Computed values

## Pb6Se5Te (C2/m), (010) surface, 13.1 Å film
GAM results
ionization potential: 4.52 eV

## GaAlPSb (#8), (010)-oriented surface, film 6.1 angstroms in thickness
hybrid DFT (HSE06) results
ionization potential: 5.49 eV